Calculated properties

hydroxylated α-Al2O3(0001), with 5.1 terminal OH and 5.1 bridging OH per nm², reaction O-H* + ZrCp(NMe2)3 → O-Zr(C5H5)(NMe2)2* + HNMe2 (first ligand exchange), 1.37 nm² cell
functional: r2SCAN+rVV10
remark: other bonds change too
ZPE(separated products) − ZPE(separated reactants): 0.03 eV

otherwise unpassivated Si(001)-(2×1), reaction SnH2* → Sn* + H2(g) (elimination from an adsorbed fragment; the group's H leaves with one of its own H atoms) bridging the two atoms of one dimer (Si and Si), 2.36 nm² cell
functional: r2SCAN+rVV10
zero-point correction to ΔE_rxn, to the separated products: -0.08 eV

bare Co(0001), reaction SiH2Cl2 → SiH2Cl* + Cl* (dissociative adsorption), 0.84 nm² cell
functional: r2SCAN+rVV10
ZPE(product) − ZPE(separated reactants): -0.07 eV

tungsten (110) surface with half a monolayer of oxygen adsorbed in three-fold hollows in a (2×1) pattern, reaction Si2Cl6 → SiCl3* + SiCl3* (dissociative adsorption; SiCl3 = trichlorosilyl), 1.13 nm² cell
functional: r2SCAN+rVV10
ZPE(product) − ZPE(separated reactants): 0.05 eV

otherwise clean Si(001)-2×1, with its top layer of Ge, reaction BCl* → B* + Cl* (decomposition of an adsorbed fragment; the group's Cl moves to a surface Ge atom that is two bonds from its site) bridging the two atoms of one dimer (Ge and Ge), 2.36 nm² cell
functional: r2SCAN+rVV10
remark: a state with two lone dangling bonds may have a lower, spin-polarized form; the reference surface isn't in its lowest form
zero-point correction to the reaction energy: -0.01 eV

Ta3N5 in non-crystalline form, reaction Ta-N + CH3OH → Ta-OCH3 + H-N of one molecule with one Ta-N bond, at one 1.98 Å bond picked for a low transition state, with the attacked Ta bonded to 5 N, and the leaving N to 3 Ta at angles of 95° and 159° to the bond
functional: r2SCAN+rVV10
remark: a learned potential made the glass; the attacked bond doesn't fully break
ΔE_ZPE for the reaction (starting from the free gas and the empty glass): 0.10 eV

ZnSnO3 in non-crystalline form, reaction Zn-O + NH3 → Zn-NH2 + H-O of one molecule with one Zn-O bond, at one 1.92 Å bond picked for a low transition state, with the attacked Zn bonded to 4 O, and the leaving O to 2 Zn and 1 Sn at angles of 123° and 125° to the bond
functional: r2SCAN+rVV10
remark: a learned potential made the glass; other bonds change too; the attacked bond doesn't fully break
ΔE_ZPE for the reaction (starting from the free gas and the empty glass): 0.12 eV

(101)-oriented alpha-cristobalite SiO2 with a silanol number of 4.9 OH/nm2 (all single silanols), reaction O-Ta(NMe2)4* + OH → O-Ta(NMe2)3(NMeCH2)* + H2O (hydrogen abstraction by a radical; following O-H* + Ta(NMe2)5 → O-Ta(NMe2)4* + HNMe2; the grafted Ta is bonded to one O of the surface), 1.63 nm² cell
functional: r2SCAN+rVV10
ZPE contribution to ΔE_rxn (separated products relative to separated reactants): 0.00 eV

bare Cu(111), reaction MoF6 → MoF5* + F* (dissociative adsorption), 0.88 nm² cell
functional: r2SCAN+rVV10
remark: the path was followed in a higher electronic state
ZPE(product) − ZPE(separated reactants): -0.06 eV